Simulation summary

rhombohedral Al₂IrLa(112̄0) surface in R3m, No. 160, 8.7 Å film | DFT-PBEsol | work function 3.81 eV
tetragonal BiAlPt₂Zr₂(110) surface in I4̄2d, No. 122, 11.2 Å film | HISS+SOC (remark: doubtful: the gap is so narrow that the bands may be crossed or inverted) | calculated band gap 0.11 eV
monoclinic V₂Sc₂O₇(010) surface in C2/m, No. 12, 4.4 Å film | DFT-r2SCAN | ionization potential 2.86 eV
Ba3MgTa2O9 in P-3m1, Hf substituting for Ta, 1 in 6 | DD-RSH-CAM | net spin moment of the cell 1 μB
tetragonal CuKCsBrCl₆ in I4̄m2, No. 119 | DFT-HSE06 | volume 31.4 Å³/atom
tetragonal Pd₄Fe in I4/m, No. 87 | DFT-r2SCAN | formation energy -0.13 eV/atom
WTa₂, (001) film, about 10 Å thick | DFT (LDA) | calculated band gap 0.00 eV
Ag2HgSiS4 in Pmn21, Ga substituting for Hg, 1 in 4 | WC (remark: doubtful: it includes the strain energy of another functional's geometry) | substitution energy 0.23 eV
trigonal Pd₂Pt₇(0001) surface in P3̄1m, No. 162, 13.5 Å film | HISS | calculated band gap 0.00 eV
trigonal Mg₂CaN₂ in P3̄m1, No. 164, Si at the N position, 1 in 12 | Hartree-Fock | net spin moment of the cell 1 μB | largest spin moment on one atom 0.306 μB
cubic SnBaF₆ in Fm3̄m, No. 225, neutral Cu interstitial, 32-atom cell | DFT-r2SCAN | calculated widest gap near the Fermi level 1.014 eV | calculated gap between filled and empty levels 0.987 eV
tetragonal OsK₂CsO₄ in I4̄m2, No. 119 | MACE-MPA-0 (machine-learned potential) | lowest optical phonon at the zone centre (negative if imaginary) -55.00 cm⁻¹